According to PBEsol, Ni15AgB8 (space group Imm2) has a D(E) averaged from about 0.4 eV below to about 0.4 eV above EF of 0.613 states/eV per atom.